DFT results

Task: estimate the N12 result for substitutional Br on the Sb site (Br_{Sb}) in wurtzite InSb (P63mc, #186) (sublattice concentration 1/24).
Answer: calculated highest occupied to lowest unoccupied eigenvalue gap 0.000 eV

Q: What does r2SCAN give for a neutral O interstitial in La3SbO7 (Cmcm) (44-atom cell, from the pure elements)?
A: The defect formation energy is 1.0 eV.

Q: What does HSE06 give for SrLa5In6 (Immm, #71)?
A: The density of states N(E) averaged over approximately EF ± 0.4 eV is 0.502 states/eV per atom.

Q: What does r²SCAN+SOC give for the (10-10) surface of MgZrSb2 (P-3m1) (7.1 Å film)?
A: The IP is 4.7 eV.